With SOGGA, we obtain for the (110) orthorhombic FeCoNi4 surface [Pmm2] (thickness t = 4.0 Å) (remark: doubtful: it includes the strain energy of another functional's geometry) a surface energy per unit area of 2.48 J m⁻². With GGA-PBEsol, we obtain for the (11-20) hexagonal YZrB4 surface [P6/mmm] (thickness t = 4.8 Å) a surface energy per unit area of 3.02 J m⁻². With GGA-PBEsol, we obtain for the (101) surface of MgSc4Al5 [P4/mmm] (12.5 Å film) a surface energy per unit area of 1.51 J m⁻². With BEEF-vdW, we obtain for the (100) tetragonal LaCoNiP2 surface [I-4m2] (thickness t = 5.7 Å) (remark: doubtful: it includes the strain energy of another functional's geometry) a surface energy per unit area of 1.36 J m⁻². Calculations on the (110) tetragonal MgHfZrAg surface [P4mm] (thickness t = 4.5 Å) with HSE (remark: doubtful: it includes the strain energy of another functional's geometry) yield a surface energy per unit area of 1.48 J m⁻². Calculations on the (010) monoclinic K2Li3Br5 surface [C2/m] (thickness t = 8.4 Å) with r²SCAN yield a surface energy per unit area of 0.23 J m⁻². Calculations on the (100) tetragonal In2AlPAs2 surface [I-4m2] (thickness t = 4.2 Å) with r²SCAN yield a surface energy per unit area of 0.58 J m⁻². With SevenNet-l3i5 (machine-learned potential), we obtain for the (10-10) hexagonal IrCu3 surface [P6_3/mmc] (thickness t = 9.0 Å) a surface energy per unit area of 1.16 J m⁻². With GGA-PBEsol, we obtain for the (001) orthorhombic BiMnO3 surface [Pnma] (thickness t = 8.1 Å) a surface energy per unit area of 0.73 J m⁻². Calculations on the (10-11) hexagonal TiAg2 surface [P6/mmm] (thickness t = 4.5 Å) with rev-vdW-DF2 (remark: doubtful: it includes the strain energy of another functional's geometry) yield a surface energy per unit area of 1.32 J m⁻². With r²SCAN, we obtain for the (010) monoclinic Cs2AuCuSe2 surface [C2/m] (thickness t = 8.1 Å) a surface energy per unit area of 0.32 J m⁻². With HSE, we obtain for the (101) tetragonal HfMnAu4 surface [P4/mmm] (thickness t = 9.6 Å) (remark: doubtful: it includes the strain energy of another functional's geometry) a surface energy per unit area of 1.64 J m⁻². Calculations on the (010) orthorhombic GeSe surface [Imm2] (thickness t = 15.8 Å) with GGA-PBEsol yield a surface energy per unit area of 0.25 J m⁻². With PET-OMat-S (machine-learned potential), we obtain for the (010) orthorhombic MgCdZnSe3 surface [Imm2] (thickness t = 6.2 Å) a surface energy per unit area of 0.36 J m⁻². With LDA+U, we obtain for the (110) surface of YNiF5 [C2/c] (10.1 Å film) (remark: not the ground state; doubtful: it includes the strain energy of another functional's geometry) a surface energy per unit area of 0.91 J m⁻². With r2SCAN+SOC, we obtain for the (110) tetragonal Sn3Te surface [P4/mmm] (thickness t = 12.3 Å) (remark: doubtful: it includes the strain energy of another functional's geometry) a surface energy per unit area of 0.30 J m⁻².